- disodium telluride, (110) thin film, about 8 Å thick, with K for the outermost Na: GGA-PBE IP 3.54 eV
- MoSSe [Cm], sheet, 3 layers: r2SCAN+rVV10 (remark: doubtful) IP 5.44 eV
- cubic gallium(III) arsenide(110), 4.1 Å film: r²SCAN IP 5.52 eV [expt.: ionisation energy = 5.5 eV (zinc blende, single crystal, (110) face, cleaved in UHV)]
- calcium magnesium carbide (CaMgC4) [Cm, monoclinic], (010) facet, 7.4 Å film: HSE06@PBE IP 6.82 eV